{"compound": "hexagonal ThNbSi₃(112̄0)", "space_group": "P6₃/mmc", "method": "r²SCAN", "work function Φ [eV]": 4.30}
{"compound": "YNbO2(SeO3)2", "space_group": "P21/c", "method": "r²SCAN's bands fitted to HSE06's (with spin-orbit coupling)", "band-gap energy of the bands employed, from HSE06 with spin-orbit coupling (SOC) [eV]": 5.17}
{"compound": "cubic AuCdSb", "space_group": "F4̄3m", "method": "r²SCAN", "formation enthalpy [eV per atom]": -0.13}
{"compound": "triclinic Hg₃GeO₄", "space_group": "P1", "method": "r²SCANh", "calculated minimum vertical gap between the valence and conduction bands [eV]": 3.59, "bandgap calculated with spin–orbit coupling (SOC) [eV]": 3.10, "volumetric mass density [g/cm³]": 8.19, "formation energy with respect to competing phases [meV atom⁻¹]": 42}